Relaxed structures from a DFT study of these cases:
- bulk wurtzite Al0.67Sc0.33N; ordered alloy with zigzag chains of the rarer cation, stress-free
- bulk fcc Pt; stress-free
- a shorted capacitor of wurtzite Al0.67Sc0.33N (0001) between Pt(111) electrodes; 8 cation planes thick, ordered alloy with zigzag chains of the rarer cation, fcc Pt strained to fit the film, abrupt single-domain model

They can include metastable forms, forms that only their symmetry keeps from distorting, and reference structures, such as a clean host or a free molecule. Many lattices were held, and may come from another functional. Learned potentials proposed many of the starting structures, and made any amorphous part.

A periodic stack of film and electrode (32 Al, 48 N, 40 Pt and 16 Sc atoms), relaxed in r2SCAN+rVV10 with its third lattice vector free:
136
Lattice="5.6364 0 0 0 9.8101 0 1.6882 -0.7256 31.4858" pbc="T T T"
N 2.967 1.813 1.869
N 0.149 3.161 1.871
N 0.149 6.718 1.869
N 2.967 8.066 1.871
N 5.559 0.035 1.975
N 2.741 4.94 1.975
Sc 1.994 0.035 2.376
Al 4.754 1.701 2.447
Al 1.937 3.273 2.447
Sc 4.812 4.94 2.376
Al 1.936 6.606 2.447
Al 4.755 8.178 2.447
N 4.682 1.806 4.332
N 1.864 3.169 4.332
N 1.864 6.711 4.332
N 4.683 8.074 4.332
N 2.084 0.035 4.531
N 4.902 4.94 4.531
Sc 5.637 0.035 4.879
Al 2.901 1.718 4.931
Al 5.718 3.257 4.931
Sc 2.819 4.94 4.879
Al 5.719 6.623 4.931
Al 2.9 8.162 4.931
N 2.978 1.819 6.813
N 5.796 3.158 6.813
N 5.796 6.724 6.813
N 2.978 8.063 6.813
N 5.563 0.036 7.028
N 2.744 4.941 7.028
Sc 2.02 0.035 7.339
Sc 4.839 4.941 7.34
Al 4.752 1.721 7.427
Al 1.934 3.255 7.426
Al 1.934 6.626 7.427
Al 4.753 8.16 7.426
N 4.675 1.82 9.302
N 1.856 3.155 9.302
N 1.856 6.726 9.302
N 4.675 8.06 9.302
N 2.094 0.036 9.502
N 4.912 4.941 9.502
Sc 5.635 0.035 9.816
Sc 2.817 4.94 9.816
Al 2.9 1.72 9.913
Al 5.718 3.256 9.913
Al 5.718 6.625 9.913
Al 2.9 8.161 9.913
N 2.978 1.824 11.789
N 5.797 3.153 11.789
N 5.796 6.729 11.789
N 2.978 8.058 11.789
N 5.555 0.035 11.981
N 2.737 4.94 11.981
Sc 2.016 0.036 12.289
Sc 4.834 4.941 12.289
Al 4.752 1.718 12.4
Al 1.934 3.258 12.402
Al 1.934 6.624 12.401
Al 4.752 8.163 12.402
N 4.677 1.821 14.28
N 1.86 3.157 14.283
N 1.859 6.726 14.28
N 4.678 8.062 14.283
N 2.1 0.036 14.434
N 4.918 4.941 14.434
Sc 5.653 0.038 14.775
Sc 2.835 4.943 14.775
Al 2.897 1.706 14.882
Al 5.714 3.27 14.881
Al 5.715 6.611 14.882
Al 2.895 8.175 14.881
N 2.966 1.805 16.767
N 5.785 3.169 16.767
N 5.784 6.71 16.767
N 2.967 8.074 16.767
N 5.547 0.04 16.922
N 2.729 4.945 16.922
Sc 2.001 0.033 17.4
Al 4.75 1.709 17.383
Al 1.937 3.271 17.368
Sc 4.819 4.938 17.4
Al 1.932 6.614 17.383
Al 4.755 8.177 17.368
Pt 5.926 0.136 19.78
Pt 1.708 2.596 19.783
Pt 4.517 2.57 19.772
Pt 3.108 5.041 19.78
Pt 1.698 7.475 19.772
Pt 4.526 7.501 19.783
Pt 3.124 0.133 19.86
Pt 5.942 5.038 19.86
Pt 3.117 1.769 22.104
Pt 5.93 1.752 22.083
Pt 1.713 4.203 22.107
Pt 4.513 4.218 22.084
Pt 3.112 6.657 22.083
Pt 5.935 6.674 22.104
Pt 1.694 9.123 22.084
Pt 4.531 9.108 22.107
Pt 4.542 0.944 24.328
Pt 1.719 0.972 24.344
Pt 3.142 3.402 24.328
Pt 5.951 3.409 24.309
Pt 1.724 5.849 24.328
Pt 4.537 5.877 24.344
Pt 3.133 8.314 24.309
Pt 5.96 8.307 24.328
Pt 5.904 0.12 26.529
Pt 3.165 0.193 26.548
Pt 4.603 2.547 26.523
Pt 3.086 5.025 26.529
Pt 5.983 5.098 26.548
Pt 1.784 7.452 26.523
Pt 1.737 2.608 26.598
Pt 4.555 7.514 26.598
Pt 4.543 4.214 28.564
Pt 1.725 9.12 28.564
Pt 6.048 1.631 28.873
Pt 3.234 1.892 28.882
Pt 3.23 6.536 28.873
Pt 6.052 6.797 28.881
Pt 1.559 4.192 28.956
Pt 4.377 9.097 28.956
N 6.327 1.159 30.891
N 3.51 2.364 30.895
N 3.509 6.064 30.891
N 6.328 7.269 30.894
N 3.864 -0.691 31.071
N 6.683 4.214 31.071
Sc 1.711 -0.69 31.233
Sc 4.529 4.215 31.233
Al 4.584 0.976 31.475
Al 1.765 2.545 31.479
Al 1.766 5.882 31.475
Al 4.583 7.45 31.479

A periodic stack of film and electrode (32 Al, 49 N, 40 Pt and 16 Sc atoms), relaxed in r2SCAN+rVV10 with its third lattice vector free:
137
Lattice="5.6364 0 0 0 9.8101 0 1.6505 -0.9469 31.5835" pbc="T T T"
N 5.45 0.064 1.824
N 2.959 1.934 1.781
N 0.134 3.211 1.826
N 2.737 5.003 1.882
N 0.118 6.741 1.857
N 2.921 8.109 1.86
Sc 1.921 0.14 2.109
Al 4.725 1.736 2.405
Al 1.924 3.361 2.4
Sc 4.779 4.972 2.404
Al 1.921 6.633 2.436
Al 4.714 8.219 2.431
N 1.837 0.528 4.146
N 4.658 1.856 4.294
N 1.851 3.302 4.298
N 1.904 6.632 4.326
N 4.721 8.059 4.332
N 4.897 4.963 4.564
Al 2.914 1.887 4.897
Al 5.714 3.272 4.933
Sc 5.589 0.048 4.983
Sc 2.841 4.929 4.99
Al 5.776 6.618 4.972
Al 3.034 7.904 5.087
N 1.998 9.404 5.138
N 2.953 1.751 6.784
N 5.782 3.104 6.825
N 5.88 6.667 6.866
N 3.092 7.83 6.949
N 2.767 4.817 7.14
N 5.535 -0.011 7.183
Sc 2.05 -0.114 7.309
Sc 4.866 4.896 7.41
Al 4.719 1.68 7.48
Al 1.915 3.149 7.483
Al 4.824 8.067 7.546
Al 1.979 6.494 7.556
N 4.647 1.783 9.352
N 1.836 3.035 9.356
N 1.893 6.604 9.418
N 4.731 7.972 9.414
N 2.125 -0.077 9.556
N 4.936 4.869 9.571
Sc 5.662 -0.016 9.812
Sc 2.84 4.808 9.881
Al 2.894 1.613 9.972
Al 5.714 3.178 9.982
Al 5.754 6.534 10.018
Al 2.938 8.064 9.984
N 2.983 1.725 11.85
N 5.804 3.065 11.857
N 5.819 6.628 11.886
N 3.002 7.96 11.863
N 5.571 -0.047 12.023
N 2.757 4.833 12.054
Sc 2.023 -0.067 12.333
Sc 4.848 4.848 12.366
Al 4.761 1.621 12.453
Al 1.944 3.157 12.465
Al 1.963 6.521 12.464
Al 4.778 8.083 12.452
N 4.69 1.725 14.337
N 1.872 3.056 14.345
N 1.888 6.623 14.347
N 4.705 7.976 14.341
N 2.113 -0.065 14.497
N 4.933 4.846 14.517
Sc 5.671 -0.054 14.831
Sc 2.848 4.838 14.835
Al 2.911 1.606 14.933
Al 5.728 3.169 14.939
Al 5.739 6.522 14.933
Al 2.922 8.079 14.931
N 2.985 1.707 16.819
N 5.803 3.068 16.824
N 5.809 6.619 16.819
N 2.991 7.976 16.82
N 5.563 -0.059 16.995
N 2.743 4.842 16.997
Sc 2.021 -0.065 17.438
Al 4.767 1.613 17.436
Al 1.953 3.164 17.429
Sc 4.841 4.846 17.43
Al 1.955 6.521 17.43
Al 4.774 8.074 17.426
Pt 5.873 -0.025 19.805
Pt 1.659 2.434 19.828
Pt 4.469 2.413 19.823
Pt 3.055 4.88 19.804
Pt 1.652 7.317 19.823
Pt 4.477 7.338 19.826
Pt 3.074 -0.029 19.914
Pt 5.891 4.877 19.911
Pt 3.054 1.599 22.15
Pt 5.867 1.58 22.122
Pt 1.656 4.035 22.147
Pt 4.45 4.051 22.128
Pt 3.05 6.486 22.125
Pt 5.871 6.505 22.149
Pt 1.631 8.955 22.129
Pt 4.473 8.938 22.151
Pt 5.888 3.234 24.346
Pt 1.654 0.794 24.385
Pt 4.476 0.77 24.369
Pt 3.08 3.23 24.369
Pt 1.657 5.674 24.37
Pt 4.467 5.705 24.39
Pt 3.068 8.141 24.357
Pt 5.893 8.128 24.372
Pt 5.836 -0.056 26.564
Pt 3.103 0.018 26.597
Pt 1.676 2.435 26.629
Pt 4.539 2.376 26.563
Pt 3.016 4.853 26.576
Pt 5.913 4.923 26.588
Pt 1.714 7.272 26.568
Pt 4.486 7.344 26.652
Pt 4.476 4.047 28.606
Pt 1.649 8.939 28.594
Pt 5.978 1.461 28.895
Pt 3.163 1.723 28.912
Pt 3.149 6.366 28.929
Pt 5.971 6.617 28.932
Pt 7.13 4.027 28.991
Pt 4.298 8.921 29.031
N 6.271 1.002 30.903
N 3.445 2.216 30.911
N 3.425 5.902 30.944
N 6.239 7.062 30.945
N 6.628 4.038 31.086
N 3.792 -0.851 31.193
Sc 7.236 -0.879 31.249
Sc 4.477 4.06 31.288
Al 4.532 0.846 31.501
Al 1.706 2.378 31.532
Al 1.695 5.696 31.559
Al 4.51 7.265 31.557
